{"formula": "thermal ALD of Rh on Rh(111) from RhH(PF3)4, then H2O", "case": "doses: 10 Pa for 2 s then 100 Pa for 10 s, with 5 s purges", "xc": "a mean-field microkinetic model on r2SCAN+rVV10//rev-vdW-DF2 (worse than guessing on published processes)", "remark": "this model missed its lab check; the slab's lower magnetic state isn't used; no growth of Rh, with solid Rh2P favoured; that may be false, as this functional puts deposition too far uphill; the precursor alone deposits more if its residues can form a compound; not yet steady; a gap in growth may be false, as a full layer can jam in the model", "net Rh growth per cycle at 300 °C [atoms/nm²]": 0.035}